{"compound": "rutile germanium(IV) oxide", "space_group": "P4₂/mnm, No. 136", "system": "N–vacancy complex (N_O–V_O), +4 charge state, slightly distorted from Cs to C1 symmetry", "method": "r2SCAN meta-GGA", "bond length N-O (at the defect) [Å]": 1.314, "net spin moment [μB]": 1}
{"compound": "β-gallium sesquioxide", "space_group": "C2/m, No. 12", "system": "Li–N complex (Li_Ga–N_O), charge state +1, 3-fold coordinated O site and 4-fold coordinated Ga site, C1 symmetry", "method": "r2SCAN meta-GGA", "bond length N-O (at the defect) [Å]": 1.278, "mean distance from Li to 2 O neighbours (for the defect's Li) [Å]": 1.789, "net spin moment [μB]": 2}
{"compound": "HfO2", "space_group": "Pca21", "system": "Al on Hf's site next to N on O's site, charge +1, at a 3-fold site of O, C1 symmetry", "method": "HSE06 at r2SCAN's lattice", "bond length N-O (at the defect) [Å]": 1.401, "mean distance from Al to 2 O neighbours (for the defect's Al) [Å]": 1.830}
{"compound": "monoclinic zirconium(IV) oxide", "system": "N–Sr complex (N_O–Sr_Zr), defect charge -1, O site with CN = 3, C1 point symmetry", "method": "r2SCAN meta-GGA", "bond length N-O (at the defect) [Å]": 1.521, "net spin moment [μB]": 0}